First-principles data

Calculations on a neutral lithium-on-niobium antisite defect in NbLi2SbO6 in R3 (40 atoms per supercell, pure elements as reference) with PBE yield an E_f of 11.7 eV.